DFT results

Calculations on trigonal PtSn₂S₅Se (P3m1) (+1% [0001] uniaxial strain) with PBE+D3(BJ) (remark: doubtful) yield an orientationally averaged effective hole mass (harmonic average) of 1.195 m_e.